Computed values

At the DFT (PBEsol) level, PdSrO3 (P63mc) shows a c13 of 29.89 GPa, a c33 of 231.9 GPa, a c44 of 1.94 GPa and a Hill-averaged Poisson ratio of 0.377.

According to HSE06 hybrid DFT, YZnCa2 (P4mm) (remark: doubtful: it includes the strain energy of another functional's geometry) has a formation energy from the elements of -0.11 eV/atom.

At the r2SCAN meta-GGA level, Sc2CdS4 (P-42m) (same cell size and shape as CdAl2S4) shows a static dielectric constant κ of 8.9.

At the r2SCAN meta-GGA level, Cu2ZrLaSb2 (P-3m1) (remark: doubtful: the average over energy may be far from the value at the Fermi level itself, and can even change the other way) shows a N(E) within ~0.2 eV of E_F of 0.413 states/eV per atom.